{"compound": "LaAu4", "space_group": "I4/mmm", "system": "(001) surface, 7.2 Å film", "method": "DFT (PBEsol)", "specific surface energy [J/m^2]": 0.91}